monoclinic HfO2, nearest-neighbor C_O–S_O pair; hybrid DFT (HSE06) (remark: the host may rearrange around C_O–S_O(+8); C_O–S_O(+8) may not be converged; a level of C_O–S_O may be missing); metastable (+8/+7) CTL above the VBM 1.25 eV; metastable (+8/+7) CTL below the CBM 4.44 eV
HfZrO4 [Pc], Ga on Hf's site next to Ta on Hf's site, an ordered alloy; hybrid DFT (HSE06); metastable (-2/-3) CTL above the VBM 5.27 eV; metastable (-2/-3) CTL below the CBM 0.31 eV